First-principles data

We ran DFT (PBEsol) on N at the C position (NC) in monoclinic CsC₂O₂ [C2/m, #12] (1 in 16) and found that its total spin moment per cell is 1 μB and its maximum spin magnetic moment on a single atom is 0.180 μB. We ran DFT (PBEsol) on Hf at the Al position (HfAl) in chalcopyrite copper aluminum ditelluride (25% Hf) and found that its total spin moment per cell is 0.932 μB and its maximum spin magnetic moment on a single atom is 0.437 μB.